When tungsten incorporated on the indium sublattice in rhombohedral indium gallium zinc oxide (R3m) (ordered model, q = +3, n_def = 1×10²⁰ cm⁻³, without phonon-carrier scattering) is calculated with PBEsol (partly with r2SCAN force constants) + T-matrix and Boltzmann transport (remark: the same calculation in r2SCAN missed its lab check on dopants that give free carriers; the defect's scattering is probably a little low; the change in the bonds probably reaches beyond the atoms calculated; the real, disordered material conducts heat much less well), the lattice thermal conductivity at 300 K (along c) is 11.6 W/(m K).
We ran HSE06 (partly with r2SCAN force constants) + T-matrix and Boltzmann transport on palladium incorporated on the gallium sublattice in beta-gallium oxide (octahedral Ga site, +1 charge state, free-carrier scattering neglected, defect concentration 1×10²⁰ cm⁻³, directionally averaged) (remark: the same calculation in r2SCAN missed its lab check on dopants that give free carriers; the defect's scattering is probably a little low) and found that its lattice thermal conductivity at 300 K (free paths limited by boundaries to 20 nm) is 5.39 W/(m K), its lattice thermal conductivity at 300 K (free paths limited by boundaries to 100 nm) is 8.58 W/(m K) and its lattice thermal conductivity at 300 K (free paths limited by boundaries to 1000 nm) is 12.8 W/(m K).